Calculated properties

Within r2SCAN meta-GGA, ScMgGe (space group P-62m) is found to have a magnitude of C_Q(Mg) of 2.29 MHz and a max. NQR freq. (Mg) of 0.641 MHz.
Within r2SCAN meta-GGA, CsRb₃Zn₂H₈ (space group P-3m1) is found to have a magnitude of C_Q(Zn) of 0.146 MHz and a max. NQR freq. (Zn) of 0.044 MHz.
Within r2SCAN+rVV10, SrAl₂Sb₂ (space group R-3m) is found to have a magnitude of C_Q(Al) of 9.65 MHz, a max. NQR freq. (Al) of 2.90 MHz, an EFG V_zz (Sb) of -10.1 ×10²¹ V/m², an asymmetry parameter of the electric field gradient at Sb of 0.00, a magnitude of C_Q(Sb) of 132 MHz and a max. NQR freq. (Sb) of 39.6 MHz.
TiNiP₂ (space group P4/nmm) was studied in r2SCAN meta-GGA, where its magnitude of C_Q(Ni) equals 12.9 MHz and its max. NQR freq. (Ni) equals 6.45 MHz.